With DFT-r2SCAN, we obtain for AlSiP [R3m] an average volume per atom of 20.5 Å³ per atom.

Calculations on tetragonal ZrNbTa2Ge2 [P4mm] with DFT-PBEsol yield an average volume per atom of 17.5 Å³ per atom.

With HSE12s, we obtain for tetragonal LaPtGe3 [I4mm] (+3% uniaxial deformation along [001]) a theoretical VBM–CBM gap of 0.00 eV.

Calculations on SO2 [Aea2] (at 2 GPa) with BEEF-vdW yield a theoretical VBM–CBM gap of 2.68 eV.

With DFT (LDA), we obtain for monoclinic Mg2Cd2Sn2Se5S [Cm] (remark: doubtful: it includes the strain energy of another functional's geometry) a formation energy referenced to the P3m1 phases of MgCdSnS3 and MgCdSnSe3 of 2.880 meV/atom.

With WC, we obtain for orthorhombic Ba2SnF6 [Immm] a theoretical direct band gap of 4.484 eV.

Calculations on rhombohedral Cd5SeTe4 [R3m] (-2% equibiaxial strain in (0001)) with DFT-HSE06 (remark: without LO-TO splitting) yield a maximum zone-center phonon frequency (no LO-TO splitting) of 187 1/cm.

With DFT-PBEsol, we obtain for monoclinic VTaGe4 [C2/m] (external pressure of 10 GPa) a N(E) within ~0.2 eV of EF of 0.325 states/eV per atom.

With DFT-PBEsol, we obtain for orthorhombic VC [Cmcm] a lowest optical phonon frequency at Γ (imaginary shown as negative) of -402.2 1/cm.

Calculations on hexagonal AgNb2B6 [P6/mmm] with DFT-PBEsol yield a single-crystal elastic constant C33 of 401.4 GPa, a single-crystal elastic constant C44 of 111.6 GPa, a Hill-averaged Poisson ratio of 0.267, a polycrystalline longitudinal sound velocity of 7.975 km s⁻¹, a shear sound speed (polycrystalline) of 4.499 km s⁻¹ and a ΘD (elastic) of 706.0 K.

Calculations on tetragonal CoMn8 [I4/mmm] with DFT (LDA) (remark: not the ground state; doubtful) yield a theoretical VBM–CBM gap of 0.00 eV.

With HSE06+BSE, we obtain for c-BN (+3% [110]/[001] shear strain) a n_BSE(589 nm) of 2.244. When unstrained BN (zincblende, F-43m) is measured, the refractive index is 2.1 (300 K).

Calculations on orthorhombic Sn2Cd3SSe4 [Imm2] with DFT-PBEsol yield a static k value of 11.6.

With DFT-PBEsol, we obtain for orthorhombic CsK2Br3 [Immm] a static k value of 6.4.

Calculations on rhombohedral SrCdAsI [R-3m] (+2% biaxial (0001) strain at constant perpendicular cell length) with r²SCAN+D3(BJ) yield an avg. NN distance rNN of 3.013 angstrom, a d_min(Cd–first shell) of 2.784 angstrom and a d_max from Cd to its first coordination shell of 2.792 angstrom.

Calculations on rhombohedral ScTiP2 [R-3m] (external pressure of 15 GPa) with BEEF-vdW yield a N(E) within ~0.2 eV of EF of 0.469 states/eV per atom and a mean carrier speed at the Fermi energy of 4.680 10⁵ m/s.

Calculations on CsAuZnTe2 [Cmme] with sX-LDA yield a theoretical direct band gap of 2.562 eV.

Calculations on orthorhombic TaHfV2N4 [Pmm2] with DFT (LDA) yield a N(E) within ~0.2 eV of EF of 0.514 states/eV per atom.

Calculations on trigonal PdAgCu [P3m1] with DFT-PBEsol yield a N(E) within ~0.2 eV of EF of 0.404 states/eV per atom, a mean carrier speed at the Fermi energy of 7.471 10⁵ m/s, a Voigt–Reuss–Hill shear modulus of 54.48 GPa, an E_VRH of 146.8 GPa, a single-crystal elastic constant C11 of 248.8 GPa and a single-crystal elastic constant C12 of 118.8 GPa.

Calculations on monoclinic Li6YLuSb4 [C2/m] with DFT-r2SCAN (remark: doubtful: the gap is so narrow that the bands may be crossed or inverted) yield a theoretical VBM–CBM gap of 0.06 eV.

Calculations on tetragonal AlInN2 [P-4m2] with DFT-HSE06 (remark: doubtful: it includes the strain energy of another functional's geometry) yield a formation energy referenced to the F-43m phases of AlN and InN of 64.21 meV/atom.

With TM, we obtain for LiHfRhSi [F-43m] an average volume per atom of 14.1 Å³ per atom.

With DFT-r2SCAN, we obtain for tetragonal Fe4AlGa3Ge4 [I4mm] an average volume per atom of 14.1 Å³ per atom.

With DFT-r2SCAN, we obtain for monoclinic CsRbOsO2F4 [Cm] (+1.5% equibiaxial strain in (001)) a lowest optical phonon frequency at Γ (imaginary shown as negative) of 53.55 1/cm, an average high-frequency dielectric constant of 2.545 and a static refractive index n(0) averaged over directions of 1.595.

Calculations on Sr3Sc2O5S [P4/mmm] with N12 yield a theoretical VBM–CBM gap of 3.45 eV.

Calculations on tetragonal NiCoGa2 [P4/mmm] with PBEsol+DMFT yield a largest local d moment surviving at long times in the paramagnet of 0.173 μB, a largest instantaneous d-shell moment m_inst of 1.379 μB and a ratio of the quasiparticle effective mass to the band mass of 1.357.

With DFT-r2SCAN, we obtain for monoclinic KCd2InTe3Se [Cm] an average volume per atom of 35.5 Å³ per atom.

With DFT-PBEsol, we obtain for tetragonal LaGa2Ge2 [I4/mmm] an average volume per atom of 20.7 Å³ per atom.

Calculations on tetragonal Ga5P4As [I-4m2] with DFT-r2SCAN (remark: without LO-TO splitting) yield a maximum zone-center phonon frequency (no LO-TO splitting) of 386 1/cm.

With PET-OMat-S (machine-learned potential), we obtain for orthorhombic Nb3In [Cmcm] a formation energy from the elements of -0.01 eV atom⁻¹.

With DFT-HSE06, we obtain for monoclinic Cs2Li3At5 [C2/m] (+1.2% equibiaxial strain in (100)) an average volume per atom of 43.6 Å³ per atom.

With r²SCANh, we obtain for orthorhombic CsMgZn3Bi3 [Pmm2] an average volume per atom of 30.7 Å³ per atom.